{"compound": "Rh5Al2Si", "space_group": "#55", "method": "r2SCAN meta-GGA", "net spin moment [Bohr magnetons per atom]": 0.0}
{"compound": "InSbTe2", "space_group": "#160", "method": "r2SCAN+rVV10", "net spin moment [Bohr magnetons per atom]": 0.0}
{"compound": "Mg3Pd2Ga9", "space_group": "#71", "method": "r2SCAN+rVV10", "net spin moment [Bohr magnetons per atom]": 0.0}
{"compound": "TeSe", "space_group": "#1", "method": "r2SCAN meta-GGA", "net spin moment [Bohr magnetons per atom]": 0.0}
{"compound": "Ca3HfV12O32", "space_group": "#12", "method": "HSE06 hybrid DFT", "remark": "the magnetic order is undecided", "net spin moment [Bohr magnetons per atom]": 0.1}
{"compound": "NaCa23Sn4O32", "space_group": "#65", "method": "r2SCANh", "remark": "the magnetic order is undecided", "net spin moment [Bohr magnetons per atom]": 0.0}
{"compound": "Tl5Re6Se8Cl7", "space_group": "R3c", "method": "r2SCAN+rVV10", "net spin moment [Bohr magnetons per atom]": 0.0}
{"compound": "Mg3Pd4Si", "space_group": "#139", "method": "r2SCAN+rVV10", "net spin moment [Bohr magnetons per atom]": 0.0}
{"compound": "Ta2Be3", "space_group": "#164", "method": "r2SCAN meta-GGA", "remark": "the magnetic order is undecided", "net spin moment [Bohr magnetons per atom]": 0.0}
{"compound": "SrPd", "space_group": "#63", "method": "r2SCAN meta-GGA", "net spin moment [Bohr magnetons per atom]": 0.0}
{"compound": "Hf3Ge", "space_group": "P42/n", "method": "r2SCAN+rVV10", "net spin moment [Bohr magnetons per atom]": 0.0}
{"compound": "V9O17", "space_group": "P-1", "method": "r2SCAN+U", "remark": "the magnetic order is undecided", "net spin moment [Bohr magnetons per atom]": 0.4}